{"compound": "a-Al2O3 (7.2 OH/nm²)", "system": "tetrakis(dimethylamido)hafnium adsorbed on a full inhibitor layer of ethanol (bound by EtOH + OH* → C2H5O* + H2O; 5.4 per nm²), less one molecule per cell,, cell footprint 1.11 nm²", "method": "ωB97M-V//r2SCAN+rVV10", "remark": "not checked against measurements; one patch of a glass that a learned potential made; the slab has a lower form", "ΔE_ads for the molecularly adsorbed state (negative = stable) [eV]": -0.99}
{"compound": "TiN (100), bare", "system": "tricarbonyl(1,3-cyclohexadiene)ruthenium adsorbed on a full inhibitor layer of bis(dimethylamino)dimethylsilane (bound by SiMe2(NMe2)2 → SiC4H12N* + C2H6N*; 1.1 per nm²), less one molecule per cell,, cell footprint 1.78 nm²", "method": "optB88-vdW//r2SCAN+rVV10", "remark": "not checked against measurements", "ΔE_ads for the molecularly adsorbed state (negative = stable) [eV]": -1.13}
{"compound": "a-SiO2 (4.1 OH/nm²)", "system": "MoO2Cl2 adsorbed on a full inhibitor layer of methanesulfonic acid (bound by MeSO3H + OH* → CH3SO3* + H2O; 3.4 per nm²), less one molecule per cell,, cell footprint 1.45 nm²", "method": "ωB97M-V//r2SCAN+rVV10", "remark": "not checked against measurements; one patch of a glass that a learned potential made; the slab has a lower form", "ΔE_ads for the molecularly adsorbed state (negative = stable) [eV]": -0.74}
{"compound": "clean tungsten (110) surface", "system": "bis(ethylcyclopentadienyl)ruthenium adsorbed on a full inhibitor layer of bis(dimethylamino)dimethylsilane (bound by SiMe2(NMe2)2 → SiC4H12N* + C2H6N*; 1.3 per nm²), cell footprint 1.48 nm²", "method": "rev-vdW-DF2//r2SCAN+rVV10", "remark": "not checked against measurements", "ΔE_ads for the molecularly adsorbed state (negative = stable) [eV]": -0.63}
{"compound": "a-Ta2O5 (4.7 OH/nm²)", "system": "tricarbonyl(trimethylenemethane)ruthenium adsorbed on a full inhibitor layer of acetylacetone (enol) (bound by Hacac + OH* → C5H7O2* + H2O; 3.1 per nm²), cell footprint 1.27 nm²", "method": "ωB97M-V//r2SCAN+rVV10", "remark": "not checked against measurements; one patch of a glass that a learned potential made; the slab has a lower form", "ΔE_ads for the molecularly adsorbed state (negative = stable) [eV]": -0.77}
{"compound": "bare Cu(111)", "system": "tris(dimethylamino)silane adsorbed, 0.88 nm² cell", "method": "rev-vdW-DF2//r2SCAN+rVV10", "remark": "this method missed its lab check on desorption", "ΔE_ads for the molecularly adsorbed state (negative = stable) [eV]": -0.75}
{"compound": "amorphous Si3N4 with 4.3 NH2 and 4.3 NH per nm²", "system": "acetic acid adsorbed, 1.16 nm² cell", "method": "ωB97M-V//r2SCAN+rVV10", "remark": "not checked against measurements; one patch of a glass that a learned potential made; the slab has a lower form", "ΔE_ads for the molecularly adsorbed state (negative = stable) [eV]": -0.95}
{"compound": "amorphous HfO2 with 6.7 OH per nm²", "system": "tetrakis(dimethylamido)hafnium adsorbed on a full inhibitor layer of trimethoxy(propyl)silane (bound by Si(nPr)(OMe)3 + H* → SiC5H13O2* + CH4O; 2.5 per nm²), less one molecule per cell,, 1.19 nm² cell", "method": "HSE06-D3(BJ)//r2SCAN+rVV10", "remark": "not checked against measurements; one patch of a glass that a learned potential made", "ΔE_ads for the molecularly adsorbed state (negative = stable) [eV]": -1.02}
{"compound": "bare Ru(0001)", "system": "tricarbonyl(trimethylenemethane)ruthenium adsorbed on a full inhibitor layer of benzenethiol (bound by PhSH → C6H5* + S* + ½ H2; 1.9 per nm²), less one molecule per cell,, 1.57 nm² cell", "method": "r2SCAN+rVV10", "remark": "not checked against measurements", "ΔE_ads for the molecularly adsorbed state (negative = stable) [eV]": -3.92}
{"compound": "bare Mo(110)", "system": "Mo(C6H6)2 adsorbed on a full inhibitor layer of acetic acid (bound by AcOH → C2H3O* + O* + ½ H2; 3.9 per nm²), less one molecule per cell,, 1.54 nm² cell", "method": "r2SCAN+rVV10", "remark": "not checked against measurements; a structure isn't fully relaxed", "ΔE_ads for the molecularly adsorbed state (negative = stable) [eV]": -1.13}